First-principles data

Crystal & Symmetry & Theory & Remark & Result \\
\hline
Mo$_{2}$Y$_{2}$C$_{3}$ & C2/m & PET-MAD-S 1.6 (machine-learned potential) & - & formation energy -0.47 eV per atom \\
Ir$_{3}$CoLa$_{2}$B$_{4}$C$_{2}$ & C222 & SevenNet-l3i5 (machine-learned potential) & without LO-TO splitting & highest zone-center phonon 1221 cm⁻¹ \\